{"formula": "isolated Mo atom on Rh(111) precovered with 1/4 monolayer of O", "xc": "DFT-PBEsol", "remark": "the same calculation in r2SCAN+rVV10 missed its lab check on metal adatoms; the added element's arrangement is assumed; one such structure, met by chance", "adsorption energy of the atom from vacuum, after it has incorporated into or reconstructed the surface [eV]": -7.918}
{"formula": "single Ru adatom on 1 ML pseudomorphic Pd/Cu(100)", "xc": "r2SCAN+rVV10", "remark": "this method missed its lab check on metal adatoms; the added element's arrangement is assumed; one such structure, met by chance", "adsorption energy of the atom from vacuum, after it has incorporated into or reconstructed the surface [eV]": -4.914}
{"formula": "a single Ru adatom on Mo(110) with Ag in a quarter of its top layer", "xc": "r2SCAN+rVV10", "remark": "this method missed its lab check on metal adatoms; the added element's arrangement is assumed; one such structure, met by chance", "adsorption energy of the atom from vacuum, after it has incorporated into or reconstructed the surface [eV]": -7.230}
{"formula": "lone Ru adatom on a double pseudomorphic Au layer supported on Ru(0001)", "xc": "r2SCAN+rVV10", "remark": "this method missed its lab check on metal adatoms; probably depends on the cell's size; the added element's arrangement is assumed; one such structure, met by chance", "adsorption energy of the atom from vacuum, after it has incorporated into or reconstructed the surface [eV]": -3.303}
{"formula": "one Cu atom adsorbed on Si(111) with each topmost Si atom capped by a single F", "xc": "r2SCAN+rVV10", "remark": "this method missed its lab check on metal adatoms; may depend on the cell and k-mesh; an idealized termination; one such structure, met by chance", "adsorption energy of the atom from vacuum, after it has incorporated into or reconstructed the surface [eV]": -2.231}
{"formula": "a single Cu adatom on Co(0001) with Bi in a quarter of its top layer", "xc": "RPBE", "remark": "the same calculation in r2SCAN+rVV10 missed its lab check on metal adatoms; the added element's arrangement is assumed; one such structure, met by chance", "adsorption energy of the atom from vacuum, after it has incorporated into or reconstructed the surface [eV]": -2.870}
{"formula": "individual Mo atom on an uncovered GaN(10-10) substrate", "xc": "r2SCAN+rVV10", "remark": "this method missed its lab check on metal adatoms; may depend on the cell and k-mesh; one such structure, met by chance", "adsorption energy of the atom from vacuum, after it has incorporated into or reconstructed the surface [eV]": -3.351}
{"formula": "single tungsten adatom at the B-type step edge, with its triangular microfacet, on gold (111)", "xc": "r2SCAN+rVV10", "remark": "this method missed its lab check on metal adatoms; probably depends on the cell's size; one such structure, met by chance", "adsorption energy of the atom from vacuum, after it has incorporated into or reconstructed the surface [eV]": -5.502}